First-principles data

Formula & Symmetry & Method & min. optical phonon freq. at Γ (imag. as negative) [cm⁻¹] \\
\hline
Cd$_{2}$Hg$_{3}$SeTe$_{4}$ & Imm2 & MACE-MPA-0 (machine-learned potential) & 21.71 \\